Lu2ScSn3O6 in C2/m by optPBE-vdW → theoretical band gap 0.00 eV
Zr2AgAuZn2 in P-6m2, No. 187, under 5 GPa pressure by DFT-PBEsol → volume 16.6 Å³ per atom
ringwoodite (magnesium orthosilicate) by DFT-PBEsol → mean lattice thermal conductivity at 300 K 32.27 W/(m K), mean lattice thermal conductivity at 300 K with a single isotope of each element 33.23 W/(m K) [observed: Mg2SiO4 (forsterite, Pnma): thermal conductivity = 3.3 W/(m K) (ceramic)]
LiSi2As3 in Imm2, No. 44 by r2SCAN+SOC → volume 21.5 Å³ per atom
TaSnSe2 in P-6m2, -2.25% uniaxial strain along [1-100] by DFT-r2SCAN (remark: without LO-TO splitting) → highest zone-center phonon frequency 282 cm⁻¹
Al4P3As in R3m, No. 160, (0001) plane strained biaxially by -1.5% by OFR2 → theoretical band gap 1.28 eV
Cu6SnWSe4S4 in Imm2, +2.4% biaxial strain in the (010) plane by r2SCAN+SOC → volume 21.6 Å³ per atom
Ba3Sc2WO9 in P-3m1, No. 164 by vdW-DF3-opt1 → hole mass (harmonic mean over directions) 1.197 m_e
K2MoOBr5 in I4mm, No. 107 by DFT-HSE06 → density 3.426 g/cm³, mean distance to the nearest neighbour 2.617 Å, lattice constant a 7.548 Å, lattice constant c 10.03 Å, mean distance from the K site to its 12 nearest neighbours 3.710 Å
CsYHgF6 in P312, No. 149, uniaxial [0001] strain of +2% by DFT-r2SCAN → lattice constant a 6.118 Å, density 4.358 g/cm³, mean distance to the nearest neighbour 2.295 Å, shortest distance from Hg to its first shell of neighbours 2.316 Å, longest distance from Hg to its first shell of neighbours 2.316 Å, mean transverse strain -0.398 %
c-zirconium(IV) nitride in I-43d, No. 220, (110) plane strained biaxially by +0.5% by PET-OMat-S (machine-learned potential) → lowest optical phonon at the zone centre (negative if imaginary) 116.9 cm⁻¹
PdSnTe4 in C2/m, No. 12 by rev-vdW-DF2 → formation energy -0.18 eV per atom